First-principles data

Within ωB97M-V//r²SCAN+rVV10 with a CCSD(T) cluster correction, the reaction Si-H* + SiHCl3 → Si-SiHCl2* + HCl (ligand exchange on a hydrogen-ended surface) on H-passivated Si(100)-(2×1), each dimer atom bonded to one H (A = 1.18 nm² per surface cell) (remark: not checked against measurements) is found to have an activation barrier (from the adsorbed state) of 2.14 eV, a transition-state energy (relative to the separated reactants) of 1.79 eV, a reverse barrier (from the adsorbed products) of 1.45 eV and an overall barrier (largest rise from any state to a later one, desorption included) of 2.14 eV.